YGaSc₄Al₄N₁₀ (space group C2); DFT-LDA (remark: doubtful: it includes the strain energy of another functional's geometry); ΔE_mix vs. C2/m YSc₂Al₂N₅ and C2/m GaSc₂Al₂N₅ -2.246 meV per atom